Computed values

Ti2CuAl3 (R-3m); r2SCAN+D3(BJ)-ATM; V/N 14.9 Å3/atom
rhombohedral SbInO$_3$ (R3c, no. 161); r²SCAN (remark: doubtful); ε$_s$ 9.1